Calculated properties

compound	symmetry	case	functional	remark	result
hafnium oxide HfO2	Pca21, no. 29	defect pair of a hydrogen interstitial and a hydrogen interstitial (H_i–H_i), charge 0, C1 symmetry, atom: the other of the defect's two H, with 1 H and 3 Hf as neighbours	r²SCAN	-	largest principal self-force constant with all other atoms frozen 35.5 eV/Å²; on-site force constant along the intermediate principal axis (all other atoms fixed) 4.73 eV/Å²; lowest eigenvalue of the single-atom Hessian (all other atoms frozen) 1.70 eV/Å²; harmonic zero-point energy difference (H minus D) 78 meV
Si-I	-	defect pair of an arsenic substitutional and a nitrogen interstitial (As_Si–N_i), charge 0, Cs symmetry, atom: the defect's N, with 3 Si as neighbours	r²SCAN	-	largest principal self-force constant with all other atoms frozen 42.7 eV/Å²; on-site force constant along the intermediate principal axis (all other atoms fixed) 15.7 eV/Å²; lowest eigenvalue of the single-atom Hessian (all other atoms frozen) 3.15 eV/Å²
low quartz (SiO2)	-	defect pair of an oxygen interstitial and an oxygen interstitial (O_i–O_i), charge -2, C1 symmetry, atom: one of the defect's two O, with 1 O and 1 Si as neighbours	r²SCAN	further local modes may be missing	largest principal self-force constant with all other atoms frozen 30.4 eV/Å²; on-site force constant along the intermediate principal axis (all other atoms fixed) 20.1 eV/Å²; lowest eigenvalue of the single-atom Hessian (all other atoms frozen) 7.43 eV/Å²